Calculated properties

SrNb2O6 (space group C2/c, no. 15); r²SCAN; electronic permittivity by r2SCAN: 4.61
CsIOF4 (space group Pnma, no. 62); r²SCAN; electronic permittivity by r2SCAN: 2.32
Rb2WO4 (space group C2/m, no. 12); r²SCAN; electronic permittivity by r2SCAN: 2.54
Bi2GeO5 (space group Cmc21); r²SCAN; electronic permittivity by r2SCAN: 4.85
BaGa2SiS6 (space group P1, no. 1); r²SCAN; electronic permittivity by r2SCAN: 5.20
Bi2MoO6 (space group Pca21, no. 29); r²SCAN; electronic permittivity by r2SCAN: 6.02
SrO2 (space group Immm, no. 71); r²SCAN; electronic permittivity by r2SCAN: 2.97
Ba5Ga6O14 (space group Cmc21, no. 36); r²SCAN; electronic permittivity by r2SCAN: 3.44
ordered GaTe0.25Se0.75 (space group P63mc, no. 186); r²SCAN; electronic permittivity by r2SCAN: 7.32
ordered In0.5Al0.5N (space group Pmc21, no. 26); r²SCAN; electronic permittivity by r2SCAN: 5.48
Zn3Al2SeS5 (space group Cm, no. 8); r²SCAN; electronic permittivity by r2SCAN: 5.07
Na2ZnS2 (space group Ibam, no. 72); r²SCAN; electronic permittivity by r2SCAN: 3.97
Ga2Si2O7 (space group C2/c, no. 15); r²SCAN; electronic permittivity by r2SCAN: 3.00
As4Se3S3 (space group P21/m); r²SCAN; electronic permittivity by r2SCAN: 11.90
Al2CS (space group P-3m1, no. 164); r²SCAN; electronic permittivity by r2SCAN: 5.35
huttonite (ThSiO4); r²SCAN; electronic permittivity by r2SCAN: 3.79
ZnInAsTe (space group R3m, no. 160); r²SCAN; electronic permittivity by r2SCAN: 10.18
MgCdZn2Te4 (space group I-4, no. 82); r²SCAN; electronic permittivity by r2SCAN: 6.91
Mg2CdO3 (space group P-3m1, no. 164); r²SCAN; electronic permittivity by r2SCAN: 3.78
SrCaMgAs2 (space group Cmc21); r²SCAN; electronic permittivity by r2SCAN: 7.73
orthorhombic WF6; r²SCAN; electronic permittivity by r2SCAN: 2.30
Zr3GeO8 (space group P-43m, no. 215); r²SCAN; electronic permittivity by r2SCAN: 4.84
CaGaO(BO3) (space group Ccc2, no. 37); r²SCAN; electronic permittivity by r2SCAN: 2.71
defect chalcopyrite ZnGa2Te4; r²SCAN; electronic permittivity by r2SCAN: 8.93